DFT results

1. BaCaAsCl (space group R3m): HSE theoretical lowest direct bandgap 2.07 eV, theoretical band-gap energy (incl. SOC) 1.80 eV
2. RbCuGaF<sub>6</sub> (space group C2, no. 5): HSE theoretical lowest direct bandgap 4.77 eV
3. H<sub>2</sub>SO<sub>5</sub> (space group Pbca, no. 61): HSE theoretical lowest direct bandgap 7.36 eV, theoretical band-gap energy (incl. SOC) 7.26 eV
4. NbRuCuSn (space group F-43m, no. 216): r²SCAN theoretical lowest direct bandgap 0.99 eV, theoretical band-gap energy (incl. SOC) 0.20 eV
5. Cs3Sn2Br7 (space group I4/mmm): HSE theoretical lowest direct bandgap 1.30 eV, theoretical band-gap energy (incl. SOC) 1.08 eV, theoretical minimum direct band gap with spin-orbit coupling 1.08 eV
6. SmOF (space group Pnma): HSE (remark: 4f levels left out) theoretical lowest direct bandgap 6.82 eV
7. SrLaAsSe (space group R3m): HSE theoretical lowest direct bandgap 1.71 eV, theoretical band-gap energy (incl. SOC) 1.27 eV
8. CoRuF<sub>6</sub> (space group R-3, no. 148): HSE theoretical lowest direct bandgap 2.42 eV
9. CaCuCl3 (space group C2/c): HSE theoretical lowest direct bandgap 4.05 eV, theoretical band-gap energy (incl. SOC) 3.97 eV
10. CoPO<sub>4</sub> (cobalt(III) phosphate) (space group C222<sub>1</sub>, no. 20): HSE theoretical lowest direct bandgap 2.97 eV
11. NaCu<sub>2</sub>TaS<sub>4</sub> (space group Ama2, no. 40): r²SCAN theoretical lowest direct bandgap 2.21 eV, theoretical band-gap energy (incl. SOC) 2.17 eV
12. MgICl (space group P21/m): r2SCAN+rVV10 theoretical lowest direct bandgap 4.28 eV, theoretical band-gap energy (incl. SOC) 4.13 eV
13. C<sub>9</sub>H<sub>10</sub>N<sub>2</sub>S (space group P-1, no. 2): r2SCAN+rVV10 theoretical lowest direct bandgap 2.65 eV
14. pyrochlore Y<sub>2</sub>Pt<sub>2</sub>O<sub>7</sub>: HSE theoretical lowest direct bandgap 3.61 eV, theoretical band-gap energy (incl. SOC) 3.08 eV, theoretical minimum direct band gap with spin-orbit coupling 3.31 eV
15. Cs<sub>3</sub>Rb<sub>3</sub>ZnF<sub>8</sub> (space group R-3m, no. 166): HSE theoretical lowest direct bandgap 5.99 eV, theoretical band-gap energy (incl. SOC) 5.88 eV
16. CsLu2F8 (space group Cmmm): r²SCAN theoretical lowest direct bandgap 1.18 eV